First-principles data

With r2SCAN meta-GGA, we obtain for Ca4Al2Si2O11 in C2 (remark: signs depend on the cell's orientation) an electronic contribution to the Pockels coefficient r$_{32}$ of 0.23 pm/V, an electronic contribution to the Pockels coefficient r$_{43}$ of 0.23 pm/V, an electronic contribution to the Pockels coefficient r$_{12}$ of -0.10 pm/V, an electronic contribution to the Pockels coefficient r$_{61}$ of -0.10 pm/V, an electronic contribution to the Pockels coefficient r$_{52}$ of -0.03 pm/V and an electronic contribution to the Pockels coefficient r$_{22}$ of -0.08 pm/V.